* WReSe4 (space group Pmmn), two-dimensional crystal, 1-layer-thick film: DFT (LDA) WF 4.5 eV